Simulation summary

KMgAsO4 (R-3), (0001) surface by r²SCAN => surface formation energy 0.2 J/m^2
LaCuS₂ (011) surface (P2₁/c) by r²SCAN => surface formation energy 0.6 J/m^2
D022-TiGa3 (I4/mmm), (112) surface by r²SCAN => surface formation energy 1.3 J/m^2
Pb₄Zr₃TeO₁₃ (10-11) surface (R3m) by r2SCAN+rVV10 (remark: may be polar) => surface formation energy 1.1 J/m^2
YHg₂Te (111) surface (Cmcm) by r2SCAN+rVV10 => surface formation energy 0.7 J/m^2
Cs₂CuO₂ (110) surface (I4/mmm) by r2SCAN+rVV10 => surface formation energy 0.2 J/m^2
Sr2AsBr (R-3m), (10-14) surface by r2SCAN+rVV10 => surface formation energy 0.5 J/m^2
CaPb₃Se₄ (210) surface (Pm-3m) by r2SCAN+rVV10 => surface formation energy 0.5 J/m^2
Sc₃Pd₂In₃ (11-21) surface (P-62m) by r²SCAN => surface formation energy 1.2 J/m^2
Pr₁₂Ni₆Ge (211) surface (Im-3), spin-paired calculation by r²SCAN => surface formation energy 0.9 J/m^2
Ni₇InAs₂ (118) surface (I4/mmm), spin-paired calculation by r2SCAN+rVV10 => surface formation energy 1.6 J/m^2
YIr₃ (02-21) surface (R-3m) by r²SCAN => surface formation energy 2.2 J/m^2
ordered Zr₀.₅Ti₀.₅W₂ (100) surface (F-43m) by r²SCAN => surface formation energy 3.2 J/m^2
Fe₄Ge (121) surface (I4/m) by r²SCAN => surface formation energy 1.9 J/m^2
luzonite-type InGa3P4 (P-43m), (331) surface by r²SCAN (remark: may be polar) => surface formation energy 1.0 J/m^2
Sr₅Hg₂ (11-1) surface (C2/c) by GGA-PBEsol => surface formation energy 0.5 J/m^2
NaNdBr₄ (010) surface (P-1) by r²SCAN => surface formation energy 0.1 J/m^2
HfGeS (001) surface (P4/nmm) by r²SCAN => surface formation energy 0.5 J/m^2
Mn₂Co₃Ga (110) surface (Cmmm) by r²SCAN => surface formation energy 2.2 J/m^2
Ge₂AsTe₆ (110) surface (C2/c) by r2SCAN+rVV10 => surface formation energy 0.2 J/m^2
Bi₄O₇ (101) surface (P-1) by r²SCAN (remark: may be polar) => surface formation energy 0.6 J/m^2
MnCo₆Si (001) surface (Amm2) by r²SCAN => surface formation energy 2.3 J/m^2
Y2FeGaO6 (P21/c), (010) surface by r2SCAN+U => surface formation energy 1.4 J/m^2
Ti₃GeN₂ (10-11) surface (P6₃/mmc) by r²SCAN => surface formation energy 1.7 J/m^2